Q: What does HSE06 give for a gadolinium substitutional on boron (Gd_B) in h-boron nitride?
A: The highest stable charge is 1 e and the lowest stable charge is -1 e.

Q: What does HSE06 on r²SCAN+rVV10 geometries give for Al0.67Sc0.33N in the NaCl (B1) structure containing 4.17% yttrium on the metal sites (no applied stress, one SQS realization with cell contents Al30Sc16Y2N48) (remark: not checked against measurements)?
A: The highest filled level relative to the wurtzite phase's (aligned at the anions) is 1.18 eV and the lowest empty level relative to the wurtzite phase's (aligned at the anions) is -1.04 eV.

Task: estimate the PBEsol result for vacancies created by randomly removing Al atoms in titanium trialuminide in I4/mmm, tetragonal (DO22 structure, 6.2 defects/100 lattice sites = 8% of Al positions).
Answer: typical distance from Ti to the nearest Ti 3.78 Å, typical distance from Ti to the nearest Al 2.68 Å and typical distance from Al to the nearest Al 2.69 Å

Q: What does LAK + Landauer transport give for hcp Ru asymmetric 22° GB (10 -9 -1 7)/(5 -11 6 7) with interstitial C (site 74 of 101, sorted from most to least stable with an ML potential, 0.84 solute atoms nm⁻²) (remark: the same calculation in r2SCAN missed its lab check on pure metals' clean boundaries)?
A: The specific resistance added to the clean boundary's is 0.017 fΩ m², the specific resistance is 0.681 fΩ m², the mean electron reflection probability (incident from the (10 -9 -1 7) grain) is 51.4 %, the mean electron reflection probability (incident from the (5 -11 6 7) grain) is 52.6 % and the Landauer conductance per area is 0.7641 ×10¹⁵ S/m².

Q: What does r2SCAN give for near-interface Si dangling bond (back bonds: 2 Si, 1 O) in Al2O3 on Si(001) (interface 2 (lower Si(001) face in contact with Al2O3), 0.6 Å into the Si) (remark: one site in one model; shallow levels aren't counted)?
A: The stable charge with the Fermi level at the VBM of Si is 0.00 e and the stable charge with the Fermi level at the CBM of Si is -1 e.

Q: What does harmonic transition-state theory on optB88-vdW//rev-vdW-DF2 give for CHCHCHCHCHCHCCH* dissociation into CHCHCHCHCCH* and C2H2* on the Al-terminated θ-CuAl2(001) surface (remark: the same calculation in rev-vdW-DF2 missed its lab check on barriers; the surface itself rearranges)?
A: The log10 of the forward rate constant in s⁻¹ (200 °C) is -2.1, the log10 of the forward rate constant in s⁻¹ (300 °C) is 0.7, the log10 of the forward rate constant in s⁻¹ (400 °C) is 2.7 and the log10 of the backward rate constant in s⁻¹ (300 °C, per site at unit coverages) is 0.8.

Task: estimate the r2SCAN result for an O atom (bonded to 1 In and 2 Ga; 2.78 Å from the defect) at an O vacancy (charge 0; the missing O was bonded to 1 In, 2 Ga and 1 Zn; nearest metals Ga at 1.6 Å, In at 1.7 Å, Ga at 2.5 Å, Zn at 2.6 Å and In at 3.8 Å) in amorphous In-Ga-Zn oxide (In:Ga:Zn = 1:2:1) (remark: such values missed their lab check; a learned potential made the glass).
Answer: quadrupole coupling C_Q of ¹⁷O 5.00 MHz and field-gradient asymmetry η 0.59

Task: estimate the r²SCAN+rVV10 result for a freestanding ZrO2 membrane with (-111) faces and 5 cation layers, derived from the monoclinic P21/c polymorph (surface oxygen replaced by fluorine (2 F per O), 4 O exchanged per side per 44 Å²) (remark: the same calculation in HSE06 missed its lab check; the k-mesh can miss a band edge).
Answer: ionisation energy (from the bulk band edge, mean of both faces) 9.76 eV

Q: What does detailed balance with unit sticking on RPBE//rev-vdW-DF2 give for CH3CCH on Mo(110) (remark: the same calculation in rev-vdW-DF2 missed its lab check on binding energies)?
A: The log10 of the desorption rate constant in s⁻¹ (200 °C) is -14.9, the log10 of the desorption rate constant in s⁻¹ (300 °C) is -9.3 and the log10 of the desorption rate constant in s⁻¹ (400 °C) is -5.3.

Q: What does r²SCAN+rVV10//rev-vdW-DF2 give for solid Zn(tmeda)ICl (molecular solid, C2/c, 4 f.u. per primitive cell) (remark: the same calculation in rev-vdW-DF2 missed its lab check on differences between like compounds)?
A: The static sublimation energy (no vibrations) is 134.8 kJ/mol and the sublimation enthalpy at 298 K (estimated as the static energy minus 2RT) is 129.9 kJ/mol.

Task: estimate the HISS result for interstitial O in a-InGaZnO4 at a reduced density of 5.24 g/cm³ (site forming a peroxide in charge state 0, one O bonded to two Ga (1.94 and 1.97 Å), the other to Zn (1.97 Å) and In (2.34 Å)) (remark: a learned potential made the glass; not checked against measurements, and a related check on crystals missed; a single hole may be bound too weakly; one site in one model; includes a lasting rearrangement of the glass).
Answer: effective correlation energy U -0.12 eV

Task: estimate the PBEsol ΔSCF on r²SCAN+rVV10 geometries result for a surface Si atom (bonded to Cl and 2 Si, and to O of the adsorbate; 1.9 Å below the adsorbate-free surface's top heavy atom) beside reacted SO2 (inserted into a surface Si-Si bond) on chlorine-passivated Si(100)-2×1 surface with a single Cl on every dimer atom (coverage = 0.85/nm2) (remark: its lab check passed, but had no case like this; other products may be lower).
Answer: core-level Si 2p3/2 binding energy (from the vacuum level of the adsorbate-free surface, calibrated to one measured line) 106.48 eV and core-level Si 2p3/2 binding-energy shift (relative to the substrate's own line) 1.47 eV

Task: estimate the r²SCAN-D4//ωB97X-D3(BJ) result for the polar dissociation of an isolated BCl(AsH3) molecule to B(AsH3)⁺ and Cl⁻ by electron impact (remark: not checked against measurements; the neutral has a lower form).
Answer: thermochemical threshold energy at 0 K 8.34 eV

Task: estimate the PBEsol on r²SCAN geometries result for interstitially incorporated Mo in amorphous HfAl2O5 (charge q = +5, E_F − E_VBM = E_g/2, mean of the per-cell minimum-energy sites) (remark: not checked against measurements; a learned potential made the glass).
Answer: solution energy (against bulk Mo) 3.22 eV and solution energy (against a free Mo atom) -3.90 eV

Task: estimate the PBEsol ΔSCF on HSE06 geometries result for an O atom (bonded to 2 Si at 1.64 to 1.65 Å with an angle of 127°; 6.2 Å into the amorphous SiO2 from the interface) in a stack of amorphous SiO2 with an orthorhombic HfO2(100) overlayer (remark: atoms' shifts narrowly missed their lab check; one small model of the interface; includes this model's interface dipole).
Answer: core-level O 1s binding-energy shift (relative to the mean line inside the orthorhombic HfO2) 1.85 eV, initial-state part of the O 1s shift (relative to the mean line inside the orthorhombic HfO2) 0.20 eV and final-state (screening) part of the O 1s shift (relative to the mean line inside the orthorhombic HfO2) 1.65 eV

Q: What does PBE0-D3(BJ)//ωB97X-D3(BJ) give for the gas-phase ligand exchange Ru(Me-amd)2(CO)2 + Si2H6 → RuH(Me-amd)(CO)2 + CH3NC(CH3)N(CH3)SiH2SiH3 (Me-amd: N,N'-dimethylacetamidinate) (remark: not checked against measurements)?
A: The transition-state enthalpy at 298 K (relative to the separated reactants, singlet path, step 2 of 2) is 63.7 kJ/mol.

Q: What does r²SCAN+rVV10 give for the etch step (*N)2(*NH)SiCl + H2O(g) → (*N)2SiCl(OH)···*NH2 (H2O adding across the Si-N back bond (to *NH)) on β-Si3N4(0001) with 6.0 NH2 and 6.0 NH per nm² (1.50 nm² cell) (remark: not checked against measurements; other bonds change too; the product isn't quite the equation's)?
A: The reaction energy (from the separated reactants to the product) is -1.12 eV.

Q: What does r2SCAN give for a Zn atom (bonded to 4 O; to 5 O without the defect; 3.27 Å from the defect) at interstitial H (charge +1; as a hydroxyl; nearest metals Ga at 2.4 Å, Ga at 2.6 Å, Zn at 2.6 Å, Zn at 2.6 Å and Zn at 2.6 Å) in amorphous ternary oxide containing gallium and zinc in a mole ratio of 1 to 1 (remark: not checked against measurements; a learned potential made the glass; includes a lasting rearrangement of the glass; without the cell's charged background, about 0.2 eV higher per unit of positive charge; with the core hole its sign may differ)?
A: The initial-state Zn 1s binding-energy shift (relative to its element's mean in the defect-free film) is 0.59 eV and the initial-state Zn 1s binding-energy shift (relative to the same atom without the defect) is -0.02 eV.

Q: What does a collision-limit estimate on ωB97M(2)//PBE0-D3(BJ) give for the gas-phase reaction [SrI2]2 → 2 SrI2 (remark: not checked against measurements)?
A: The log10 of an upper bound on the high-pressure rate constant in s⁻¹ (200 °C) is -5.0, the log10 of an upper bound on the high-pressure rate constant in s⁻¹ (300 °C) is -0.8 and the log10 of an upper bound on the high-pressure rate constant in s⁻¹ (400 °C) is 2.1.

Task: estimate the r²SCAN + Landauer transport result for Co_Al substitution at the Σ3 (112)[1-10] STGB in CsCl-type RuAl (segregant areal density 1.15 nm^-2) (remark: this method missed its lab check on pure metals' clean boundaries; what a magnetic solute adds depends strongly on the functional; the functionals differ on the solute's moment; may not be converged).
Answer: specific resistance of one spin channel alone (spin up) 1.56 fΩ m² and specific resistance of one spin channel alone (spin down) 1.52 fΩ m²

Task: estimate the optB88-vdW//r²SCAN+rVV10 result for bis(ethylcyclopentadienyl)ruthenium adsorbed on a full inhibitor layer of (3-aminopropyl)triethoxysilane (bound by APTES + H* → SiC7H18NO2* + C2H6O; 1.4 per nm²) on a-SiO2 (4.1 OH/nm²) (cell footprint 1.45 nm²) (remark: not checked against measurements; one patch of a glass that a learned potential made; the slab has a lower form).
Answer: molecular adsorption energy (negative if bound) -1.12 eV

Q: What does PBE0-D3(BJ)//ωB97X-D3(BJ) give for the gas-phase dissociative electron attachment e⁻ + Zr(OMe)4(NH3) → Zr(OMe)3(NH3) + OCH3⁻ (remark: not checked against measurements)?
A: The thermochemical threshold energy at 0 K is 3.23 eV.

Q: What does PW6B95-D3(BJ)//ωB97X-D3(BJ) give for the product complex of the gas-phase reaction WF6 + Si(OH)2(OSiH3)2 → W(OSi(OH)(OSiH3)2)F5 + HF (singlet; second reactant: a molecular model of a geminal silanol; surface modeled: silica) (remark: not checked against measurements)?
A: The enthalpy at 298 K relative to the separated reactants is -51.3 kJ/mol.

Task: estimate the ωB97X-D3(BJ) result for the product complex of the gas-phase reaction Si(OCH3)3(CH2CH2CH3) + Si(OH)3(Si(OH)3) → Si(OCH3)2(Si(OH)3)(CH2CH2CH3) + Si(OH)3(OCH3) (singlet; second reactant: a molecular model of an oxygen vacancy, which is an Si-Si bond; surface modeled: silica).
Answer: entropy at 298 K and 1 bar relative to the separated reactants -211.0 J/(mol K) and total Hirshfeld charge on the first reactant's atoms 0.05 e